First-principles data

Compound, Space group, Functional, MAE per unit volume [MJ/m³], MCA energy [meV per magnetic atom]
NbCr₂P, Cmcm, r²SCAN+SOC, 0.033, 0.0057
VCu₂Au₃, P4/mmm, r²SCAN+SOC, -0.36, -0.21
Cr₅Ga, Cmmm, r²SCAN+SOC, 0.025, 0.0025
VFeCo₄Ga₂, R3̄m, r²SCAN+SOC, -0.44, -0.051
MnPd₇P₂, I4/mmm, r²SCAN+SOC, -0.12, -0.12
Mg3MnN3, P63/mmc, r²SCAN+SOC, -0.41, -0.22
MnScInF6, P312, r²SCAN+SOC, -0.0025, -0.0025
MgMn6Si6, P6/mmm, r²SCAN+SOC, 0.22, 0.039